Calculated properties

## amorphous form of Ga2O3, O atom (bonded to 3 Ga; 2.92 Å from the defect) at an O vacancy holding one H (charge +1; as H on metal; the missing O was bonded to 3 Ga; nearest metals Ga at 1.8 Å, Ga at 2.0 Å, Ga at 2.3 Å, Ga at 3.1 Å and Ga at 3.2 Å)
LAK on r²SCAN geometries results
remark: such values missed their lab check; a learned potential made the glass
electric quadrupole coupling constant C_Q of the O-17 nucleus: 5.19 MHz

## an isolated pair of neutral Ne and Co atoms, lowest electronic state found, head-on collision, by centre-of-mass energy
scalar-relativistic CCSD(T) results
remark: not checked against measurements; less sure, as one determinant describes the pair poorly
distance of closest approach r0 at E = 1 eV: 1.971 Å
distance of closest approach r0 at E = 3 eV: 1.603 Å

## IrAl (Pm-3m, No. 221), nitrogen in an interstitial position, preferred site, N from NH3 with H2 evolution
PBEsol on rescaled r²SCAN geometries results
remark: not checked against measurements; the real crystal is probably full of vacancies, unlike this ideal one
dissolution energy neglecting zero-point vibrations: 4.17 eV
ZPE-corrected solution energy (ZPE from r2SCAN): 3.77 eV

## the gas-phase dissociation AlMeBr2 → AlBr2 + CH3
ωB97M-V//ωB97X-D3(BJ) results
remark: not checked against measurements
bond dissociation energy at 0 K: 3.58 eV

## GaAs, gallium monovacancy, charge -2, spin 1/2, about C3v symmetry, nucleus: Ga with 4 As at 2.45 to 2.46 Å, 6.21 Å from the atom with the most spin, mean of 3 alike
PBEsol on HSE06 geometries results
remark: sensitive to the k-mesh; the isotropic part lacks core polarization
isotropic hf interaction constant a of ⁶⁹Ga: 6.37 MHz
⁶⁹Ga anisotropic hyperfine parameter b (A∥ = a + 2b): 2.31 MHz

## (31-43) twin boundary in WC-type TaN
r2SCAN results
remark: a lower structure may exist
distance from the center of the largest interstitial hole to the nearest nucleus: 2.43 Å

## twofold-coordinated N with a dangling bond (bonded to two Si) near the Si3N4/Si(001) interface, 0.5 Å into the amorphous Si3N4 from interface 2, total charge 0, reaction: N• + H2 → N-H + H
r2SCAN results
remark: one path at one site in one model; the released atom ends up bonded, not free; a carrier stays in the bands, so the reacting atoms have another charge; not checked against measurements
ΔE‡ (forward): 0.25 eV
backward barrier: 1.67 eV
ΔE = E_final − E_initial: -1.41 eV

## reaction SiH(OH)3(g) + e⁻ → SiH(OH)2⁺(g) + OH(g) + 2e⁻
CCSD(T)//ωB97X-D3(BJ) results
remark: not checked against measurements
reaction threshold energy from thermochemistry at 0 K: 12.66 eV

## (0001) surface of AlN, three quarters of its topmost aluminum atoms capped by NH2 and the remainder by NH3, after exchanging 9.0 NH2 per square nanometer for fluorine, 1.00 nm² slab cell
r²SCAN+rVV10 results
remark: the polar slab has an unscreened field
pre-modification mean Bader charge of surface Al that becomes bonded to 1 added F: 2.50 e
mean QTAIM (Bader) atomic charge of surface Al in the modified surface, 1 added F attached: 2.53 e
mean Al–N back-bond length before modification, for back bonds that stay intact, surface Al bonded to 1 of the added F: 1.898 Å
⟨d(Al–N)⟩ of the intact back bonds after modification for surface Al bonded to 1 of the added F atoms: 1.893 Å

## the reaction Ti(CH3CH(CH3)O)4(NH)* → Ti(CH3CH(CH3)O)4* + NH* on N/Ti-terminated TiN(100)
rev-vdW-DF2 results
remark: this method missed its lab check; the barrier may be too low, as DFT didn't follow the whole path
intrinsic activation energy of the surface step, from the adsorbed reactant: 1.66 eV

## homogeneous gas reaction in which BF3 and BCl3 swap ligands to yield BClF2 and BCl2F
ωB97X-D3(BJ) results
entropy change at 298 K and 1 bar from the separated reactants to the singlet activated complex of step 1 of 2: -160.9 J/(mol K)
ZPE contribution to ΔH‡ referenced to infinitely separated reactants (singlet channel, step 1 of 2): 0.1 kJ/mol

## tetragonal GeO2, yttrium substituting for germanium, charge state -1, free-carrier scattering neglected, directionally averaged
r²SCAN + T-matrix and Boltzmann transport results
remark: this method missed its lab check on dopants that give free carriers; the defect's scattering is probably a little low; rough, as an atom is too loosely held to be harmonic
defect density threshold for 10% suppression of κph at T = 300 K: 2.8e+19 cm^-3
defect density threshold for 50% suppression of κph at T = 300 K: 4.2e+20 cm^-3

## an isolated pair of neutral Cs and Ir atoms, lowest electronic state found, head-on collision, by centre-of-mass energy
scalar-relativistic ωB97M-V results
remark: not checked against measurements; lacks spin-orbit coupling, which matters here
distance of closest approach r0 at E = 1 eV: 1.994 Å
distance of closest approach r0 at E = 3 eV: 1.894 Å
distance of closest approach r0 at E = 10 eV: 1.725 Å
distance of closest approach r0 at E = 30 eV: 1.521 Å
distance of closest approach r0 at E = 100 eV: 1.264 Å

## the reaction CH3CHC* → CH2CHC* + H* on Si-terminated NiSi2(111)
r²SCAN+rVV10//rev-vdW-DF2 results
remark: not checked against measurements
reaction energy relative to isolated adsorbed species, without coadsorbate interactions: -0.14 eV

## CH3F adsorbed on Al-terminated θ-CuAl2(001)
rev-vdW-DF2 results
nearest-neighbour F_ads–Al_surf distance: 2.31 Å
longest intra-adsorbate C-H bond length: 1.10 Å
intramolecular C–F bond length of the adsorbed species: 1.43 Å

## W (Im-3m, No. 229), isolated [111] wire in vacuum, 0.86 nm in diameter,, 10 atoms per unit cell, T = 300 K, transport along the wire axis
RPBE on rescaled r²SCAN geometries results
remark: not checked against measurements
ballistic conductance at -0.2 eV relative to the Fermi level: 9.37 G₀
ballistic conductance at -0.1 eV relative to the Fermi level: 9.34 G₀
ballistic conductance at +0.1 eV relative to the Fermi level: 12.0 G₀
ballistic conductance at +0.2 eV relative to the Fermi level: 12.3 G₀

## GaN (P6_3mc, No. 186), Ga-site Fe at an a+c mixed threading dislocation (TMD), b = 1/3⟨11-23⟩, line direction [0001], slip plane (1-100), lowest-energy core found, one defect every 10.4 Å along the line
dielectric-dependent r²SCAN hybrid on r²SCAN geometries results
remark: the same calculation in r2SCAN missed its lab check in Si; may not be converged with the cell's size
Eb to the dislocation (q = 0, Eb > 0 attractive): 0.45 eV

## TaF5 + H2O2 → Ta(OOH)F4 + HF (gas-phase protonolysis)
PBE0-D3(BJ)//ωB97X-D3(BJ) results
remark: the same calculation in ωB97M-V missed its lab check on transition metals' reaction enthalpies
enthalpy of reaction at 298 K: 17.0 kJ/mol

## the gas-phase dissociative ionization e⁻ + OsOF2 → OsOF + F⁺ + 2 e⁻
CCSD(T)//ωB97X-D3(BJ) results
remark: not checked against measurements; some of this molecule's thresholds have a large triples correction
reaction threshold energy from thermochemistry at 0 K: 22.07 eV

## amorphous In-Ga-O with In:Ga = 1:1, O atom (bonded to 2 In and 2 Ga at 1.88 to 2.31 Å), defect-free, melt-quenched sample 2
LAK on r²SCAN geometries results
remark: such values missed their lab check; a learned potential made the glass
electric quadrupole coupling constant C_Q of the O-17 nucleus: -2.68 MHz

## Os (P6_3/mmc, No. 194), hydrogen in an interstitial position, most stable position, H coordination: 6 Os
r2SCAN results
net Bader charge of hydrogen: -0.15 e
H Bader volume: 2.2 Å3

## H/Si0.5Ge0.5(100)-(2×1) at a coverage of one H on each dimer atom, etch step (*Si)2Ge(OH)2 + H2O(g) + H2O(g) → (*Si)Ge(OH)3 + *SiH + H2O(g) (H2O breaking the Ge-Si back bond, with a second H2O as the proton's relay; once the site has reacted with 1 H2O), Ge site with initial bond lengths Ge-O 1.79, 1.81 Å and Ge-Si 2.40, 2.41 Å, breaking the 2.40 Å bond, 1.22 nm² cell
r²SCAN+rVV10 results
remark: one random arrangement of the alloy
Ge-O distance at the transition state (a bond that the reaction forms): 1.85 Å
O-H distance at the transition state (a bond that the reaction forms): 1.06 Å
Si-H distance at the transition state (a bond that the reaction forms): 1.95 Å
O-H distance at the transition state (a bond that the reaction breaks, shorter of two): 1.15 Å
O-H distance at the transition state (a bond that the reaction breaks, longer of two): 1.44 Å
scissile Ge–Si bond length in the transition structure: 3.69 Å

## dehydrated a-SiO2 surface carrying free OH groups (1.4 per nm²) alongside strained, exposed Si atoms, C atom (in C7H5CoO2; bonded to O and Co, and to O of the surface) of reacted CoCp(CO)2 (inserted into a surface Si-O bond), at a coverage of 0.69/nm²
HSE06 ΔSCF on r²SCAN+rVV10 geometries results
remark: its lab check passed, but had no case like this; one small patch, and a learned potential made the glass; the surface is metastable, as it has a lower form; other products may be lower
C 1s BE (vs. E_vac of the adsorbate-free surface, one-point calibration to experiment): 293.80 eV

## wurtzite GaN doped with 33.3% Dy on the cation sites, zero external stress, random alloy modelled by one Ga32Dy16N48 SQS, no domain walls
r²SCAN+rVV10 results
remark: not checked against measurements
elastic constant C11: 235 GPa
elastic constant C12: 128 GPa
elastic constant C13: 119 GPa
elastic constant C33: 222 GPa
elastic constant C44: 61 GPa